WC in P-6m2, free-standing 1.28 nm thick (0001) film, 9 atomic layers, both faces W-terminated, with 6.8 N atoms/nm² adsorbed in an ordered layer on the top face by r²SCAN → adsorbate height h_N measured from the film's topmost atom 1.11 angstrom, closest contact distance from adsorbed nitrogen to any tungsten atom 1.95 angstrom
Ir in Fm-3m, freestanding 3.11-nm-thick (111)-oriented thin film, 14 layers of atoms, upper face decorated with ordered nitrogen adatoms at an areal density of 7.8 nm⁻² by r²SCAN (remark: the adsorbed layer is unstable against desorbing as molecules) → adsorbate height h_N measured from the film's topmost atom 1.14 angstrom, closest contact distance from adsorbed nitrogen to any iridium atom 1.92 angstrom